Computed values

Compound; Symmetry; Case; Functional; Remark; Result
Ta7Cr6(10-11); R-3m, No. 166; 12.6-Å-thick slab; HSEsol; -; calculated band gap 0.00 eV
TiAl3-type TaPd3; -; yttrium atom occupying a palladium lattice site (site 2 of 2), substitution level 1/27; HISS; -; density of states within about 0.4 eV of the Fermi level 0.339 states/eV per atom
Sc3IrO; R-3c, No. 167; -; SevenNet-0 (machine-learned potential); -; "shear modulus (Hill average) 59.39 GPa; Young's modulus (Hill average) 149.8 GPa; elastic constant C11 158.8 GPa; elastic constant C12 50.16 GPa; elastic constant C13 83.32 GPa; elastic constant C33 220.2 GPa"
SrSn5Te6(010); C2/m, No. 12; 13.5-Å-thick slab; r2SCAN meta-GGA; -; "mean distance to the nearest neighbour 3.009 Å; distance between the film's outermost nuclei 11.68 Å; shortest distance between two atoms 2.910 Å"
WPt3Cu2; P4/mmm, No. 123; -; r2SCAN meta-GGA; -; volume 14.1 Å³ per atom
La2NiGaSi2(100); Imm2, No. 44; 4.1-Å-thick slab; HSE06 hybrid DFT; doubtful: it includes the strain energy of another functional's geometry; surface energy 1.27 J/m²
Cd5ZnSe4Te2; Cm, No. 8; neutral selenium-site vacancy (site 1 of 4), 36 atoms per supercell; DFT (PBEsol); -; "calculated widest gap near the Fermi level 0.960 eV; calculated gap between filled and empty levels 0.960 eV"
Cu3O2F2; P21/c; (010) surface, 6.0 Å film; r2SCAN meta-GGA; -; electron affinity 5.14 eV
Na2H4AlO4Cl; P4/nmm, No. 129; neutral chlorine interstitial, 48-atom supercell, elemental reference states; PET-OMat-S (machine-learned potential); -; formation energy 1.63 eV
V4MoCr3; Pmmm, No. 47; -; vdW-DF2; -; density of states within about 0.4 eV of the Fermi level 0.978 states/eV per atom
BeZnSe2; Pna21; Cl substituting for Se (site 1 of 2), 1 in 16; DFT (PBEsol); -; substitution energy 1.62 eV
HfVSe3Te; Cm, No. 8; -; r2SCAN+D3(BJ); -; net magnetic moment 0.22 μB per atom
In3PAs2; Imm2; -; PET-MAD-S 1.6 (machine-learned potential); -; formation energy -0.38 eV per atom
Na2CdSTe; P3m1, No. 156; nitrogen atom occupying a sulfur lattice site, 16.7% N doping; HSE06 hybrid DFT; doubtful: the k-mesh, or the interpolation on it, may be too coarse; "calculated widest gap near the Fermi level 0.954 eV; calculated gap between filled and empty levels 0.954 eV"
RuSn4; Ccce; -; HSE06 hybrid DFT; -; calculated band gap 0.00 eV
Eu2PBr; R-3m; (10-10) surface, 6.1 Å film; r2SCAN meta-GGA; -; work function 2.96 eV
Ag3Sn4(001); C2/m, No. 12; 16.6-Å-thick slab; DFT (PBEsol); doubtful; density of states within about 0.2 eV of the Fermi level 0.397 states/eV per atom
InGaF6(11-20); R-3, No. 148; 12.9-Å-thick slab; PET-MAD-S 1.6 (machine-learned potential); -; surface energy 0.84 J/m²
ScRh6Ga5; Cmmm, No. 65; -; DFT (PBEsol); without LO-TO splitting; highest zone-center phonon frequency 296 cm⁻¹
V4Pd5; I4/mmm, No. 139; -; HSE06 hybrid DFT; doubtful: it includes the strain energy of another functional's geometry; formation energy -0.23 eV per atom
PtAl4Si; P4/mmm, No. 123; neutral silicon-site vacancy, 24 atoms per supercell; HSE12s; -; density of states within about 0.4 eV of the Fermi level 0.257 states/eV per atom
GeSiCSn; Pmm2, No. 25; -; MACE-MPA-0 (machine-learned potential); -; formation energy 0.40 eV per atom
SnGeTe2; Fdd2, No. 43; neutral germanium-site vacancy, 32 atoms per supercell; HSE06 hybrid DFT; -; "calculated widest gap near the Fermi level 0.557 eV; calculated gap between filled and empty levels 0.000 eV"
Mn4Co3Ni(100); I4/mmm, No. 139; 6.0-Å-thick slab; HSE06 hybrid DFT; -; "density of states within about 0.2 eV of the Fermi level 0.259 states/eV per atom; largest spin moment on one atom 3.978 μB"